{"compound": "hexagonal La2O3", "space_group": "P-3m1", "system": "Sc on La's site, charge -1, spin 1/2, about Cs symmetry", "method": "DD-PBE0 on HSE06 geometries", "remark": "the cell is far too small for this state", "combined contribution of all lanthanum atoms to the net spin magnetisation [electrons]": 0.51, "combined contribution of all oxygen atoms to the net spin magnetisation [electrons]": 0.47, "combined contribution of all scandium atoms to the net spin magnetisation [electrons]": 0.01}
{"compound": "indium zinc oxide (amorphous, 2 In per 1 Zn)", "system": "In atom (bonded to 5 O; 3.34 Å from the defect) at interstitial H (charge -1; as H on metal; nearest metals Zn at 1.6 Å, Zn at 1.7 Å, In at 2.9 Å, In at 3.3 Å and Zn at 3.6 Å)", "method": "DFT (r2SCAN)", "remark": "such values missed their lab check, which had only other elements; a learned potential made the glass; usually not the lowest form at this charge; includes a lasting rearrangement of the glass", "QCC C_Q for In-115 [MHz]": -283, "electric field gradient asymmetry parameter": 0.36}
{"compound": "Si(100)-(2×1) with the dangling bond of each dimer atom saturated by H", "system": "band of the bend of CH bonded to two C and Si (mixed with the bend of CH bonded to two C; C-C stretch of CH bonded to two C; the highest in wavenumber of 3 such; one mode per cell) at the reacting site after the step Si-H* + CoCp2 → Si-C5H5* + CoH(C5H5), supercell cross-section 1.2 nm²", "method": "DFT (PBEsol)", "remark": "not checked against measurements; the product may have lower forms", "infrared band strength per cell for out-of-plane polarisation [km/mol]": 0.3}
{"compound": "hydroxylated (111)-oriented slab of bixbyite Y2O3 with 3.1 bridged OH groups per nm²", "system": "surface Y atom (bonded to 5 O, and to Cl of the adsorbate; 1.2 Å below the adsorbate-free surface's top heavy atom) beside reacted HfCl4 (split into Cl3Hf (on O and Y) and Cl (on Y)), adsorbate coverage of 0.52 per nm²", "method": "r2SCAN+rVV10", "remark": "other products may be lower", "length of the shortest yttrium–oxygen bond [Å]": 2.14, "longest Y–O bond length [Å]": 2.33, "d(Y–Cl_ads) [Å]": 2.90}